Simulation summary

formula, system, theory, remark, result
H interstitial near where Al₂O₃ meets the (0001) face of Al₀.₂₅Ga₀.₇₅N, "4.6 Å into the Al0.25Ga0.75N from interface 1, the Ga face, (0001), of Al0.25Ga0.75N against Al2O3, bonded to 1 N at charge +1, bonded to 1 Al + 2 Ga at charge -1", HSE06 hybrid DFT, "one site in one model; the H stays a proton, with its electrons on the stack's own atoms", "total spin magnetization in charge state 0 1 μ_B; d_min of the H atom (bond to N, q = 0) 1.063 Å; partial charge of the hydrogen atom from intrinsic atomic orbitals, charge state 0 0.20 e; largest Hirshfeld atomic magnetic moment, on Ga, in charge state 0 0.30 μ_B"
single-atom H adsorbate on free-standing puckered SnS monolayer, -, HSE06 hybrid DFT, "such sites, shapes and spins missed their lab check", "total spin moment, charge state +1 0.0 μ_B; H–S bond length to the nearest neighbor (q = +1) 1.35 Å; H height above the top atomic layer in charge state +1 0.47 Å; Q_B(H) at q = +1 -0.01 e; total spin moment, charge state 0 1 μ_B; H–Sn bond length to the nearest neighbor (q = 0) 1.79 Å"
C_Si near the interface of SiO₂ with the polar (0001) and (000-1) faces of 4H-SiC, "in 4H-SiC at a depth of 1.4 Å from its C-face (000-1) interface with SiO₂ (no. 2), 4 C in the site's first shell", HSE06 hybrid DFT, one site in one model, "total spin magnetization in charge state -1 1 μ_B; minimum bond length at the C atom (C–C bond), charge state -1 1.528 Å; partial charge of the carbon atom from intrinsic atomic orbitals, charge state -1 0.10 e; largest Hirshfeld atomic magnetic moment, on C, in charge state -1 0.58 μ_B"
La_Pt point defect in suspended monolayer 1T-PtSe₂, -, HSE06 hybrid DFT, "such sites, shapes and spins missed their lab check", "total spin moment, charge state +1 2 μ_B; La–Se bond length to the nearest neighbor (q = +1) 2.95 Å; Q_B(La) at q = +1 1.80 e; total spin moment, charge state 0 1 μ_B; La–Se bond length to the nearest neighbor (q = 0) 2.95 Å; Q_B(La) at q = 0 1.83 e"
In vacancy decorated with 3 H atoms near the amorphous Al₂O₃/amorphous In₃GaZn₂O₈ interface, 2.3 Å from interface 1 on the amorphous In₃GaZn₂O₈ side, HSE06 hybrid DFT, one site in one model, total spin magnetization in charge state +2 0.00 μ_B
free-standing pristine monolayer 1T-HfS2, in a periodic sheet of 48 atoms, r2SCAN+rVV10, -, M_tot (spin) 0.00 μ_B; radius of the widest straight channel through the sheet (to the nuclei) 1.20 Å
N dangling bond (backed by two Si) with added H near the interface of SiO2 on Si3N4, 2.9 Å from interface 2 on the amorphous Si₃N₄ side, HSE06 hybrid DFT, one site in one model, total spin magnetization in charge state 0 0.00 μ_B
Ru on Mo's site in free-standing monolayer 2H-MoSe2, -, HSE06 hybrid DFT, "may be a broken-symmetry spin state; such sites, shapes and spins missed their lab check", "total spin moment, charge state -1 1 μ_B"